crystal	symmetry	system	functional	remark	hafnium-177 hyperfine interaction tensor eigenvalue closest to zero [MHz]	¹⁷⁷Hf HFC principal value Aii (second largest in magnitude) [MHz]	¹⁷⁷Hf principal hyperfine coupling constant (largest in magnitude) [MHz]
hafnium dioxide	Pca2_1	Ta incorporated on the Hf sublattice, charge 0, spin 1/2, about C1 symmetry, nucleus: Hf with 7 O at 2.04 to 2.26 Å, 3.38 Å from the atom with the most spin	HSE06	hardly checked against measurements for such a metal; the electron may be partly the host's own; the isotropic part lacks core polarization	11.8	12.8	13.2